We ran PBEsol on NiPd3O4 (space group Fmmm) and found that its calculated band gap is 0.00 eV.
We ran r2SCAN on La₃TlIn (space group Imm2) and found that its calculated band gap is 0.00 eV.
When TiTaNbIr (space group F4̄3m) (-0.5% biaxial strain in the (001) plane) is calculated with r2SCAN, the calculated band gap is 0.00 eV.
We ran M05 on CsYTe2 (space group R3m) and found that its calculated band gap is 3.01 eV.
When AgZn₂InSe₄ (space group I4̄2m) (-4.5% biaxial strain in the (001) plane, other dimensions held) is calculated with SCAN0, the calculated band gap is 2.63 eV.
When Lu2S2Te (space group Immm) is calculated with PBEsol, the calculated band gap is 1.41 eV.
When Cs₃O₄F (space group I4/mmm) is calculated with HSE06, the calculated band gap is 0.00 eV.
We ran HSE06 on FePd2Cu (space group P4/mmm) (+0.75% uniaxial strain along [001]) and found that its calculated band gap is 0.00 eV.
When LaAuGa₂ (space group R3̄m) (+3% biaxial strain in the (0001) plane) is calculated with PBEsol, the calculated band gap is 0.00 eV.
When ordered AlAs₀.₅Sb₀.₅ (space group P3m1) (at 0.5 GPa) is calculated with r2SCAN, the calculated band gap is 0.78 eV.
We ran HISS on Ni2TaAl3 (space group Cmmm) (on the lattice of Ti2TaAl3) and found that its calculated band gap is 0.00 eV.
We ran HSE06 on TaRu₂In (space group Fm3̄m) (remark: doubtful) and found that its calculated band gap is 0.43 eV.